Computed values

[RPBE] Mg segregated to the coincidence interface between Mo(110) and N-terminated wurtzite AlN(000-1), A = 0.84 nm² per solute, coincidence lattice of 6:5 surface meshes, azimuthal rotation 19.5°, AlN strained by 1.4% and -0.6% (remark: the same calculation in r2SCAN missed its lab check; an idealized interface, with no sites tried inside the AlN): Rice-Wang ΔW_sep per solute, solute retained on the cleaved Mo surface (< 0 embrittling) = -0.12 eV
[RPBE] Al substituting for Si at the coincidence interface of Si-terminated CoSi2(111) with β-Si3N4(0001), one solute atom per 0.49 nm², matched at 4:1 surface cells, rotated by 0°, Si3N4 strained by -1.2% and -1.2% (remark: the same calculation in r2SCAN missed its lab check; an idealized interface, with no sites tried inside the Si3N4; depends on the coverage, as the cell is narrow; the fracture surfaces are metastable; holds only for this coverage, as the guest rebuilds the face; includes a transfer of charge that parted faces wouldn't have): Rice-Wang ΔW_sep per solute, solute retained on the cleaved Si3N4 surface (< 0 embrittling) = 0.02 eV
[GGA-PBEsol] Al replacing Ni at the Σ3 (111)[1-10] symmetrical tilt grain boundary in C1 NiSi2, solute concentration at the boundary of 1 atom/0.88 nm² (remark: not checked against measurements; a lower, rearranged form isn't counted): Rice-Wang change in work of separation per solute atom, solute at its most stable site on either fracture surface (negative if embrittling) = 0.87 eV
[RPBE] N impurity at the Σ7 (321)[-111] symmetric tilt grain boundary of face-centered cubic Cu, solute concentration at the boundary of 1 atom/0.96 nm² (remark: only its sign in r2SCAN was checked against measurements): Rice-Wang change in work of separation per solute atom, solute at its most stable site on either fracture surface (negative if embrittling) = -0.47 eV
[r²SCAN] Ni at the coincidence interface of Cu(111) with C-terminated 3C-SiC(-1-1-1), one solute atom per 0.72 nm², matched at 13:9 surface cells, rotated by 13.9°, SiC strained by -1.4% and -1.4% (remark: this method missed its lab check; an idealized interface, with no sites tried inside the SiC; includes a transfer of charge that parted faces wouldn't have): Rice-Wang ΔW_sep per solute, solute retained on the cleaved SiC surface (< 0 embrittling) = 0.09 eV, change in interfacial work of separation ΔW_sep per area, solute on the SiC side after fracture = 0.02 J m⁻²
[GGA-PBEsol] Cl on the Ir site at the coincidence interface between IrAl(110) and O-terminated α-quartz SiO2(0001), A = 1.27 nm² per solute, coincidence lattice of 10:6 surface meshes, azimuthal rotation 0°, SiO2 strained by 1.4% and -0.6% (remark: the same calculation in r2SCAN missed its lab check; an idealized interface, with no sites tried inside the SiO2; the partner has distorted; the fracture surfaces are metastable; a lower, rearranged form isn't counted; the conductor would break within itself first; the bare oxygen-rich face may have a lower form): Rice-Wang ΔW_sep per solute, solute retained on the cleaved IrAl surface (< 0 embrittling) = -2.15 eV
[r2SCAN+rVV10] Cu at the coincidence interface of Mo(110) with two sheets of graphene, one solute atom per 1.12 nm², matched at 16:22 surface cells, rotated by 6.2°, graphene strained by -0.1% and -2.6% (remark: the same calculation in r2SCAN missed its lab check; an idealized interface, with no sites tried inside the graphene): Rice–Wang ΔW_sep per solute atom (solute on the graphene fracture surface, < 0 if embrittling) = 3.33 eV, solute-induced change in the work of separation per unit area (solute on the graphene fracture surface) = 0.48 J m⁻²
[RPBE] Ag segregant at the coincidence interface between Ir(111) and β-Si3N4(0001), A = 1.60 nm² per solute, coincidence lattice of 25:3 surface meshes, azimuthal rotation 30°, Si3N4 strained by 3.2% and 3.2% (remark: the same calculation in r2SCAN missed its lab check; an idealized interface, with no sites tried inside the Si3N4; the fracture surfaces are metastable): Rice-Wang ΔW_sep per solute, solute retained on the cleaved Ir surface (< 0 embrittling) = -0.32 eV